Calculated properties

We ran HSE on a disordered solid solution of SnSe1−xTex (x = 0.375) (Pnma) and found that its calculated band-gap energy is 1.0 eV.

We ran r2SCAN+U on CaMnF6 (01-12) (R-3) (F termination above 2 F) and found that its surface energy per unit area is 0.4 J/m².